1. Hf4CN (space group I41md), (110) surface, 10.7 Å film: r2SCAN meta-GGA E_surf 2.71 J/m^2
2. In2AlAsSb2 (space group I-4m2), (100) surface, 8.8 Å film: GGA-PBEsol E_surf 0.52 J/m^2
3. Ta₄C₂N(112̄0) surface (space group R3̄m, no. 166), film thickness 7.8 Å: r2SCAN meta-GGA average nearest-neighbor distance ⟨d_NN⟩ 2.127 Å, distance between the top and bottom atomic planes of the slab 6.308 Å, separation of the closest pair of atoms 2.100 Å
4. Y₆As₄PBi (space group C2/m, no. 12): HSE06 hybrid DFT theoretical E_g 0.00 eV
5. PbMgSSe (space group P6̄m2, no. 187): HISS theoretical E_g 1.36 eV
6. InK₃Br₄ (space group I4/mmm, no. 139): HSE06 hybrid DFT theoretical smallest direct gap 3.204 eV
7. HfZrBi (space group I4mm), neutral Zr-on-Bi antisite, 27-atom cell, from the pure elements: rev-vdW-DF2 (remark: doubtful: it includes the strain energy of another functional's geometry) defect formation enthalpy ΔH_f 1.09 eV
8. Ga₂RhSr₆(101̄0) surface (space group P6̄2m, no. 189), film thickness 7.6 Å: r2SCAN+SOC N(E) within ~0.2 eV of E_F 0.866 states/eV per atom
9. CuCaO₂ (space group Cmmm, no. 65): r2SCAN meta-GGA N(E) within ~0.4 eV of E_F 0.177 states/eV per atom, Voigt–Reuss–Hill shear modulus 73.75 GPa, isotropic Young's modulus in the Voigt–Reuss–Hill (VRH) scheme 187.5 GPa, isotropic Poisson ratio (VRH) 0.271, v_L (polycrystal) 6.967 km/s, transverse elastic wave velocity in the polycrystal 3.902 km/s
10. Ti₄SiC₂S (space group P6̄m2, no. 187), boron-on-carbon substitution (BC), 1/8 substitution: r2SCAN meta-GGA unit cell dimension a 3.139 Å, c-axis length 11.99 Å, average distance from the impurity site to the 6 nearest atoms 2.178 Å, per-atom volume change ΔV/V_0 0.816 %
11. Sr3Rh2Zn (space group R-3c): r2SCAN+SOC (remark: doubtful: the average over energy may be far from the value at the Fermi level itself, and can even change the other way) N(E) within ~0.4 eV of E_F 0.441 states/eV per atom
12. Rh₃IrMg₄ (space group R3̄m, no. 166), neutral iridium on the magnesium site (IrMg) (next to 3 Ir and 5 Rh), supercell of 32 atoms: r2SCAN+SOC N(E) within ~0.4 eV of E_F 0.649 states/eV per atom
13. AlNiCoNb (space group F4̄3m, no. 216): PBEsol+SOC magnetization M 0.21 μ_B/atom
14. Pb₇S₂Se₂Te₃ (space group P1̄, no. 2), neutral lead vacancy (VPb) (next to 2 Se and 4 Te), 28-atom supercell, referenced to the pure elements: HSE06 hybrid DFT (remark: doubtful: it includes the strain energy of another functional's geometry) defect formation enthalpy ΔH_f 2.46 eV
15. NiCo₂Fe (space group R3m, no. 160), gallium-on-nickel substitution (GaNi), x_Ga = 25%: SOGGA N(E) within ~0.4 eV of E_F 1.090 states/eV per atom, electron spin polarization in an energy window around E_F -41.76 %, net μ_spin per cell 23.23 Bohr magnetons, largest single-site spin moment (m_max) 2.251 Bohr magnetons
16. In3Sn (space group Pm-3m), (111) surface, 13.6 Å film: HSE06 hybrid DFT theoretical E_g 0.00 eV; vs experimental value: bulk In3Sn (I4/mmm): band gap 0 eV (a metal, no gap)